Calculated properties

At the transition-state theory on rev-vdW-DF2//r2SCAN+rVV10 level, the reaction MoO2Cl2 → MoO2Cl* + Cl* at a full inhibitor layer of pyrrole (bound by pyrrole → C4H4N* + ½ H2; 4.6 per nm²), less one molecule per cell, on Mo (110), bare (1.54 nm² cell, gas at 10 Pa) (remark: not checked against measurements; from a constrained structure, not a true saddle; the inhibitors move aside, over an unknown barrier; with estimated vibrations) shows an Arrhenius activation energy of the surface reaction starting from the adsorbed state at 400 °C of 2.12 eV, a log10 of the rate constant from the adsorbed state in s⁻¹ at 400 °C of -2.7, a log kb (base 10, backward reaction, s⁻¹) at 400 °C of 12.0 and a lg(rf / s⁻¹) per site, reverse reaction excluded, T = 400 °C of -2.7.
According to r2SCAN+rVV10, wurtzite GaN alloyed with Mg and Zr at 8.33% and 8.33% of the cation sites, respectively (stress-free, one quasi-random Ga40Mg4Zr4N48 cell, uniform polarization reversal through the layered hexagonal structure) has a transition-state volume per cation of 22.82 Å3, a c/a ratio in the transition-state geometry of 1.386 and a calculated energy band gap (at the transition state) of 1.77 eV.
According to r2SCAN with HSE06 band edges, a manganese interstitial defect (Mn_i) in diamond-cubic Ge (space group Fd-3m) (in the growth that favours it most, with chemical potentials relative to the elements of -0.45 eV for Mn) (remark: an unsure finite-size correction; a lower state may be missing; not checked against measurements) has a formation energy at the VBM for charge state +2 of 1.81 eV, a formation energy at the VBM for charge state +1 of 2.10 eV, a formation energy at the VBM for charge state 0 of 2.81 eV and a ΔHf (EF = E_VBM + Eg/2) of 2.48 eV.
According to RPBE//r2SCAN+rVV10, the reaction Mo(NtBu)2(NMe2)2 → Mo(NtBu)2(NMe2)* + NMe2* (Mo(NtBu)2(NMe2)2 = bis(tert-butylimido)bis(dimethylamido)molybdenum) on Ru (0001), bare (1.57 nm² cell) (remark: not checked against measurements) has a reaction energy from the separated reactants to the adsorbed products of 0.25 eV.
According to r2SCAN-D4//ωB97X-D3(BJ), the gas-phase dissociative electron attachment e⁻ + ZnCl(NEt2) → Zn(NEt2)⁻ + Cl (remark: not checked against measurements) has a thermochemical threshold at 0 K of 3.36 eV.
According to rev-vdW-DF2, Co-doped Al(111) (one substitutional Co in the topmost layer) (remark: a lower magnetic state may have been missed) has a vertical position of Co above the clean surface's outermost atoms of -0.44 Å, a Co displacement from the ideal lattice site of 0.44 Å, a Co–Al NN distance of 2.46 Å, a Bader effective charge of Co of -1.56 e and a maximum host-atom displacement of 0.15 Å.
According to ωB97X-D3(BJ), gaseous Co(NMe2)2⁺ (quintet, cation of: bis(dimethylamido)cobalt) (remark: a ground state's spin is unsure) has a net atomic charge of cobalt in the Hirshfeld scheme of 0.49 e, a Hirshfeld charge on each NMe2 ligand of 0.26 e, a Hirshfeld spin density on Co of 2.49 and an integrated Hirshfeld spin density on each dimethylamido ligand of 0.75.
At the PBEsol on HSE06 geometries level, interstitial H (charge -1; 3.0 Å into the amorphous SiO2 from the interface; nearest its centre are H at 0.0 Å, Si at 1.5 Å and O at 2.4 Å) in a stack of amorphous HfO2/amorphous SiO2 heterostructure (remark: atoms' shifts narrowly missed their lab check; one small model of the interface; includes a wider rearrangement of the stack) shows a defect-induced initial-state Si 2p core-level shift for one atom 3.0 Å from the defect center of -0.84 eV, a defect-induced initial-state O 1s core-level shift for one atom 3.2 Å from the defect center of -0.17 eV, an initial-state O 1s BE shift due to the defect for the atom with the lower of 2 distinct values 3.3 Å from its center of -0.06 eV, an initial-state O 1s core-electron binding energy shift (ΔCEBE) induced by the defect on one atom lying 3.3 Å from its centre, the higher in value of 2 classes at that radius of 0.05 eV, a defect-induced initial-state Si 2p core-level shift for one atom 3.3 Å from the defect center of -0.08 eV and a defect-induced initial-state O 1s core-level shift for one atom 3.5 Å from the defect center of -0.27 eV.
At the PBEsol on r2SCAN+rVV10 geometries level, a t-ZrO2 (100) slab in vacuum (P42/nmc, 8 cation layers) (indexed on a 3.6 × 3.6 × 5.2 Å cell, with 3 × (O replaced by 2 F) on each face per 37 Å² cell) (remark: not checked against measurements; it may have no barrier to the lower form; rough, as the bare film leaves this phase; only metastable) shows an energy of the exchange reaction between the bare film and HF, evolving H2O, per O replaced by 2 F (negative if exothermic) of -1.516 eV.
According to r2SCAN, Pt on In's site in ZnInGaO4 (space group R3m) has a Bader charge on Pt for defect charge state q = +1 of 1.61 e.
According to HSE06, an aluminum interstitial defect (Al_i) in ordered Ge0.25Si0.75 (space group P-4m2) (an ordered alloy) (remark: a further charge may be stable; a lower state may be missing; this method missed its lab check) has a highest stable charge state of 1 e and a minimum stable charge state of 0.00 e.
At the r2SCAN+rVV10 level, cobalt adatom on a free-standing trigonal-prismatic (2H) MoSe2 monolayer (remark: not checked against measurements) shows a neutral formation energy referenced to hcp Co of 2.89 eV.
According to CCSD(T)-corrected RPA+rSE//r2SCAN+rVV10, SiH4 adsorbed at the a-Si3N4 surface with 4.3 nm⁻² NH2 and 4.3 nm⁻² NH (coverage 0.86 per nm², intact) (remark: not checked against measurements; one small patch, and a learned potential made the glass; the surface is metastable, as it has a lower form) has an adsorption energy E_ads (negative = exothermic) of -0.32 eV.
According to r2SCAN+rVV10, a single Mo adatom on one layer of pseudomorphic Ir on Cu(111) (remark: not checked against measurements; the search for paths was incomplete; the added element's arrangement is assumed) has a hopping barrier along the easiest diffusion direction of 0.428 eV.
According to scalar-relativistic LDA, an isolated pair of neutral Te and Ba atoms (lowest electronic state found, relative to the separate atoms) (remark: not checked against measurements) has a pair potential V(r) at r = 1.4 Å of 76.02 eV, a pair potential V(r) at r = 1.5 Å of 53.37 eV, a pair potential V(r) at r = 1.6 Å of 37.19 eV, a pair potential V(r) at r = 1.8 Å of 17.20 eV, a pair potential V(r) at r = 2 Å of 6.479 eV and a pair potential V(r) at r = 2.2 Å of 0.522 eV.
According to r2SCAN-D4/SMD//B3LYP-D4, the aqueous oxidation of the Ge-Si bond of Ge(GeH3)2(OH)-SiH3 (a cluster model of SiGe) by peracetic acid (3 further explicit waters, etchant at 1 mol/L, multistep oxidation) (remark: this method missed its lab check; the vibrations don't confirm a saddle) has a first transition-state free energy referenced to the reactants at infinite separation (silicon–oxygen bond formation, 25 °C) of 68.7 kJ/mol.